DFT results

DD-PBE0 on HSE06 geometries gives Nb on Zr's site next to interstitial H in monoclinic ZrO2 (space group P21/c) (charge -1, spin 1/2, about C1 symmetry, nucleus: Zr with 7 O at 2.07 to 2.27 Å, 3.53 Å from the atom with the most spin) (remark: hardly checked against measurements for such a metal; the isotropic part is numerically unsure by about 3 MHz; the isotropic part lacks core polarization) an a_iso(⁹¹Zr) of -4.79 MHz.

HSE predicts that a W–F defect pair (W(Hf)–F(O)) in ordered Hf0.5Zr0.5O2 (space group Pc) (polar orthorhombic phase, Hf and Zr in alternate (001) planes, charge -1, spin 1, on the O site with 2 Hf and 1 Zr at a mean 2.11 Å, about C1 symmetry, nucleus: Zr with 7 O at 2.07 to 2.34 Å and 1 W at 2.81 Å, 2.81 Å from the atom with the most spin) (remark: hardly checked against measurements for such a metal; the isotropic part is numerically unsure by about 3 MHz; the isotropic part lacks core polarization) has an a_iso(⁹¹Zr) of 0.51 MHz.